{"formula": "PuNH", "sg": "F-43m", "xc": "r2SCAN", "nearest neighbours (Pu–H) [Å]": 2.31, "nearest neighbours (Pu–N) [Å]": 2.31}
{"formula": "Zr4CuGa", "sg": "I422", "xc": "r2SCAN", "nearest neighbours (Cu–Ga) [Å]": 2.47, "nearest neighbours (Zr–Cu) [Å]": 2.89}
{"formula": "MnGaPaO5", "sg": "C2/c", "xc": "r2SCAN+U", "nearest neighbours (Ga–O) [Å]": 1.93, "nearest neighbours (Mn–O) [Å]": 2.01, "nearest neighbours (Pa–O) [Å]": 2.08}
{"formula": "SnTaS3", "sg": "Pnma", "xc": "r2SCAN+rVV10", "nearest neighbours (Ta–S) [Å]": 2.45, "nearest neighbours (Sn–S) [Å]": 2.58}
{"formula": "Ba2CdAmO6", "sg": "Fm-3m", "xc": "r2SCAN", "nearest neighbours (Am–O) [Å]": 2.05, "nearest neighbours (Cd–O) [Å]": 2.24, "nearest neighbours (Ba–O) [Å]": 3.03}
{"formula": "Sc4MnAg3", "sg": "P4/mmm", "xc": "r2SCAN", "nearest neighbours (Sc–Mn) [Å]": 2.92, "nearest neighbours (Sc–Ag) [Å]": 2.96}
{"formula": "C30H16N4", "sg": "P-1", "xc": "r2SCAN+rVV10", "nearest neighbours (C–H) [Å]": 1.08, "nearest neighbours (C–N) [Å]": 1.16, "nearest neighbours (C–C) [Å]": 1.35}
{"formula": "K2Cu2USe4", "sg": "C2/m", "xc": "r2SCAN+rVV10", "nearest neighbours (Cu–Se) [Å]": 2.44, "nearest neighbours (U–Se) [Å]": 2.82, "nearest neighbours (K–Se) [Å]": 3.27}
{"formula": "Y3Rh8In", "sg": "R3m", "xc": "r2SCAN", "nearest neighbours (Rh–Rh) [Å]": 2.62, "nearest neighbours (Y–Rh) [Å]": 3.01, "nearest neighbours (Rh–In) [Å]": 3.04}
{"formula": "Y2RhZn", "sg": "P4/mmm", "xc": "r2SCAN", "nearest neighbours (Y–Rh) [Å]": 2.97, "nearest neighbours (Y–Zn) [Å]": 3.08}
{"formula": "Rb2CuNiCl6", "sg": "I4/mmm", "xc": "r2SCAN+U", "nearest neighbours (Cu–Cl) [Å]": 2.30, "nearest neighbours (Ni–Cl) [Å]": 2.30, "nearest neighbours (Rb–Cl) [Å]": 3.41}
{"formula": "Zr5Sn4", "sg": "P63/mcm", "xc": "r2SCAN", "nearest neighbours (Zr–Sn) [Å]": 2.88, "nearest neighbours (Zr–Zr) [Å]": 2.98}